Calculated properties

* Mo-doped Σ7 (0001) twist grain boundary of hcp Ru, substituting for Ru, 0.75 solute atoms per nm²: r²SCAN nearest-neighbor Mo-Ru distance (shortest) 2.66 Å, net atomic charge of the Mo solute from Bader analysis 0.81 e, normal expansion relative to the clean grain boundary 0.01 Å